Calculated properties

Task: estimate the r²SCAN result for antipolar orthorhombic (Pbca) Hf0.5Zr0.5O2 doped with 3.12 cat.% Ba, charge-compensated by oxygen vacancies on 1.56% of the O sites (0 GPa, Zr16Hf15BaO63 quasirandom supercell, single configuration) (remark: not checked against measurements).
Answer: short lattice constant of the pseudocubic cell 5.032 Å, intermediate pseudocubic lattice parameter 5.115 Å and longest pseudocubic axis 5.275 Å

Task: estimate the GGA-PBEsol result for (Gd,Ce):HfO2, tetragonal P42/nmc, 12.5% Gd plus 6.25% Ce cation-site substitution with compensating vacancies on 3.12% of O sites (0 GPa, Hf26Gd4Ce2O62 quasirandom supercell, single configuration) (remark: not checked against measurements; the tetragonal cell is distorted, and is tetragonal only on average).
Answer: short lattice constant of the pseudocubic cell 5.117 Å, intermediate pseudocubic lattice parameter 5.123 Å and longest pseudocubic axis 5.201 Å

Q: What does r²SCAN+rVV10 give for P21/c ZrO2 with 12.5% of the cations replaced by Al and 12.5% by Ta (0 GPa, Zr24Al4Ta4O64 quasirandom supercell, single configuration) (remark: not checked against measurements)?
A: The short lattice constant of the pseudocubic cell is 5.070 Å, the intermediate pseudocubic lattice parameter is 5.094 Å and the longest pseudocubic axis is 5.305 Å.

Task: estimate the DFT-LDA result for O-deficient, Be-doped monoclinic ZrO2 (P21/c), 6.25% of cation sites holding Be and 3.12% of O sites empty for charge neutrality (0 GPa, Zr30Be2O62 quasirandom supercell, single configuration) (remark: not checked against measurements).
Answer: short lattice constant of the pseudocubic cell 5.101 Å, intermediate pseudocubic lattice parameter 5.136 Å and longest pseudocubic axis 5.274 Å

Task: estimate the GGA-PBEsol result for the monoclinic polymorph of HfO2 (space group P21/c) (epitaxially strained to the (101) plane of the polar phase at -1% biaxial strain, in its own lowest-energy orientation) (remark: not checked against measurements; the monoclinic phase is strongly distorted).
Answer: short lattice constant of the pseudocubic cell 4.968 Å, intermediate pseudocubic lattice parameter 5.158 Å and longest pseudocubic axis 5.483 Å

Q: What does GGA-PBEsol give for P21/c HfO2 with 3.12% of the cations replaced by Ba and 6.25% by Nb (0 GPa, Hf29Nb2BaO64 quasirandom supercell, single configuration) (remark: not checked against measurements)?
A: The short lattice constant of the pseudocubic cell is 5.113 Å, the intermediate pseudocubic lattice parameter is 5.194 Å and the longest pseudocubic axis is 5.272 Å.

Q: What does DFT-LDA give for tetragonal (P42/nmc) Hf0.5Zr0.5O2 with Sb on 18.8% of the cation sites and compensating vacancies on 4.69% of the O sites (stress-free, one quasi-random Hf13Zr13Sb6O61 cell) (remark: not checked against measurements; the tetragonal cell is distorted, and is tetragonal only on average)?
A: The short lattice constant of the pseudocubic cell is 5.080 Å, the intermediate pseudocubic lattice parameter is 5.105 Å and the longest pseudocubic axis is 5.111 Å.

Task: estimate the HSE result for monoclinic (P21/c) ZrO2 with Si on 6.25% of the cation sites, with the dopants filling adjacent cation planes in turn, normal to the polar phase's c axis (stress-free, Zr30Si2O64 cell) (remark: not checked against measurements).
Answer: short lattice constant of the pseudocubic cell 5.131 Å, intermediate pseudocubic lattice parameter 5.148 Å and longest pseudocubic axis 5.371 Å